formula & symmetry & functional & K_0 [GPa] & experimental value \\
\hline
HfS2 & I-42d & LDA & 21 & HfS2 (P-3m1): bulk modulus 31.9 GPa \\